When the (100) surface of Al5PSb4 (I-4) (4.7 Å thick layer) is calculated with DFT-HSE06, the electron affinity (EA) is 4.2 eV.

When a neutral Nb vacancy (site 4 of 5) in Ta2Nb9 (C2/m) (33-atom cell) is calculated with DFT-HSE06, the D(E) averaged from about 0.4 eV below to about 0.4 eV above E_F is 1.131 states/eV per atom.